Simulation summary

## excess nitrogen atom in a-MoN, averaged over structural models, ZPE neglected
RPBE on rescaled r2SCAN geometries results
remark: not checked against measurements; a most stable site has a host atom moved to another place, and a lower one may have been missed; a learned potential made the glass
absorption energy per atom at the most stable site relative to N2 gas: -0.12 eV

## amorphous 1:1:4 indium-gallium-zinc oxide, O atom (bonded to 1 In and 3 Zn; 2.93 Å from the defect) at an O vacancy (charge 0; the missing O was bonded to 2 In and 2 Zn; nearest metals In at 1.8 Å, In at 2.2 Å, Zn at 2.4 Å, Zn at 3.0 Å and Zn at 3.4 Å)
r2SCAN results
remark: not checked against measurements; a learned potential made the glass; it may ionize in a larger cell; with the core hole its sign may differ
initial-state chemical shift of the O 1s binding energy from its mean in the defect-free film: 0.14 eV
initial-state ΔBE(O 1s) vs. the same atom without the defect: 0.17 eV

## cubic BAs (F-43m, #216), Hf_B center, q = +1, with off-site relaxation of the hafnium atom
HSE06 results
remark: from a small supercell, whose images affect the defect strongly
on-site spring constant k_min of hafnium in the most compliant direction: 6.7 eV/Å²
intermediate principal value of the onsite force-constant tensor Φ_ii of the hafnium atom: 27.3 eV/Å²
on-site force constant of Hf along the stiffest direction: 27.3 eV/Å²

## Si4O5N2 on Si(001), Si dangling bond (backed by three Si, a model of the Pb1 centre) near the interface, 1.0 Å into the Si from interface 2, total charge 0, reaction: Si-H + H2O → Si-OH + H2
HSE06 + transition-state theory with a kT/h prefactor results
remark: one path at one site in one model; the bonds that change differ from those named; the products have a lower arrangement; not checked against measurements
log10 of the ZPE-corrected reverse rate constant in s⁻¹ at 125 °C: -1.9
log10 of the ZPE-corrected reverse rate constant in s⁻¹ at 400 °C: 4.4

## a-SiO2 with a surface OH coverage of 4.1 per nm², reaction O-[C8H11O2Si]* + MoO2Cl2 → O-MoOCl2(O[C8H11O2Si])* at a full inhibitor layer of trimethoxy(phenyl)silane (bound by SiPh(OMe)3 + H* → SiC8H11O2* + CH4O; 2.1 per nm²), lateral cell area: 1.45 nm²
optB88-vdW//r2SCAN+rVV10 results
remark: not checked against measurements; one patch of a glass that a learned potential made; the slab has a lower form
energy of the transition state with respect to the separated reactants: 0.63 eV
E_a from the adsorbed state: 1.29 eV
ΔE_r for forming the adsorbed products from the non-interacting reactants: -0.78 eV

## amorphous InGaZnO4, O atom (bonded to 3 In; 3.83 Å from the defect) at interstitial H (charge -1; as H on metal; nearest metals Ga at 1.8 Å, In at 2.0 Å, Zn at 2.3 Å, Ga at 2.9 Å and In at 3.2 Å)
LAK on r2SCAN geometries results
remark: such values missed their lab check; a learned potential made the glass; usually not the lowest form at this charge; includes a lasting rearrangement of the glass
¹⁷O quadrupole coupling constant (C_Q): 4.32 MHz

## Ta(NtBu)(NEt2)3 adsorbed on bare Ru(0001), adsorbed without dissociation, 0.63/nm²
rev-vdW-DF2 results
remark: the same calculation in r2SCAN+rVV10 missed its lab check
energy of adsorption, negative when adsorption is favorable: -2.77 eV

## CH2CHCH(CH2)O + O → CH2CH(O)CHCH + OH reaction with all species adsorbed on Mo(110)
r2SCAN+rVV10//rev-vdW-DF2 results
remark: the same calculation in rev-vdW-DF2 missed its lab check
barrier height from the separately adsorbed reactants: 1.29 eV

## H-transfer step from adsorbed C2H5 to the Cu(111) surface, C2H5* → C2H4* + H*
r2SCAN+rVV10//rev-vdW-DF2 results
remark: not checked against measurements
ΔE_rxn (species adsorbed separately): 0.03 eV

## β-Si3N4(0001) with 6.0 NH2 and 6.0 NH per nm², band of the antisymmetric N-H stretch of weakly hydrogen-bonded NH2 bonded to Si (4 modes per cell) at the reacting site before the step N-H* + Hf(MeCp)2Me(OMe) → N-Hf(MeCp)2(OMe)* + CH4, 1.5 nm² cell
rev-vdW-DF2 results
remark: such values missed their lab check in r2SCAN+rVV10
intensity-weighted centroid of the harmonic frequencies: 3491 cm^-1

## reaction TaNI* → TaN* + I* on N-terminated ε-TaN(10-11)
rev-vdW-DF2 results
remark: this method missed its lab check
E_TS − E_IS, with the adsorbed reactant as initial state: 0.24 eV

## slab model of the tetragonal Hf0.5Zr0.5O2 (101) surface (P42/nmc, free-standing, 5 cation layers), indexing cell: 3.6 × 3.6 × 5.2 Å, cation order: alternating Hf/Zr planes, NH3 coverage: 1 per 45 Å² cell on each face
LDA on r2SCAN+rVV10 geometries results
remark: not checked against measurements; it may have no barrier to the lower form; only metastable
surface energy γ (mean of both faces, relative to the crystal and free NH3 at 0 K): 0.9 J m-2
energy above the monoclinic bulk (space group P21/c), with NH3 referenced to the free molecule at 0 K: 329.7 meV per cation
integral adsorption energy per NH3, starting from the uncovered film (negative for exothermic uptake): -1.613 eV